r2SCAN with HSE06 band edges gives the point defect N_{S} in SrLuCuS₃ (Cmcm, #63) (Wyckoff position 4c at (0, 0.93, 0.25), growth conditions giving the defect its lowest formation energy) (remark: further charges may be stable) a formation energy in the +1 charge state with the Fermi level at the valence band maximum of 3.96 eV, a formation energy in the 0 charge state with the Fermi level at the valence band maximum of 3.12 eV and a formation energy in the -1 charge state with the Fermi level at the valence band maximum of 3.59 eV. r2SCAN+rVV10 with HSE06 band edges gives F on S's site in GeSeS (P21/c) (in the growth that favours it most) a formation energy in the +1 charge state with the Fermi level at the valence band maximum of -0.08 eV, a formation energy in the 0 charge state with the Fermi level at the valence band maximum of 1.30 eV, a formation energy in the -1 charge state with the Fermi level at the valence band maximum of 2.98 eV, a formation energy in the -2 charge state with the Fermi level at the valence band maximum of 5.65 eV and a formation energy in the -3 charge state with the Fermi level at the valence band maximum of 8.42 eV.